Calculated properties

beta-Si3N4 (space group P63/m), B on Si's site next to a vacancy of N, charge +1, spin 1/2, on the N site with 3 Si at a mean 1.73 Å, about Cs symmetry, nucleus: N with 3 Si at 1.69 to 1.75 Å, 1.69 Å from the atom with the most spin / PBEsol on HSE06 geometries (remark: this charge is never the stable one) / ¹⁴N isotropic hyperfine coupling constant: 19.5 MHz / ¹⁴N anisotropic hyperfine constant b (A∥ = a + 2b): 3.95 MHz / ¹⁴N quadrupole coupling constant e²qQ/h: -1.92 MHz / net unpaired spin inside the atomic Voronoi polyhedron: 0.080 electrons